Q: What does r2SCAN give for HfMnAl₂ (P4/mmm)?
A: The modulus of the manganese nuclear quadrupole coupling e²Qq/h is 50.8 MHz, the max. NQR freq. (Mn) is 15.2 MHz, the Vzz(Al) is 2.17 ×10²¹ V/m², the asymmetry parameter of the electric field gradient at Al is 0.64, the modulus of the aluminum nuclear quadrupole coupling e²Qq/h is 7.70 MHz and the max. NQR freq. (Al) is 2.16 MHz.

Q: What does r2SCAN give for CaYAsS (R3m)?
A: The modulus of the sulfur nuclear quadrupole coupling e²Qq/h is 2.18 MHz and the max. NQR freq. (S) is 1.09 MHz.

Q: What does r2SCAN give for SrCa₂IrO₅ (Immm)?
A: The modulus of the calcium nuclear quadrupole coupling e²Qq/h is 1.85 MHz and the max. NQR freq. (Ca) is 0.367 MHz.

Task: estimate the r2SCAN result for BaSrIn (Pnma).
Answer: modulus of the strontium nuclear quadrupole coupling e²Qq/h 13.9 MHz, max. NQR freq. (Sr) 2.30 MHz, Vzz(In) 6.58 ×10²¹ V/m², asymmetry parameter of the electric field gradient at In 0.96, modulus of the indium nuclear quadrupole coupling e²Qq/h 123 MHz and max. NQR freq. (In) 18.8 MHz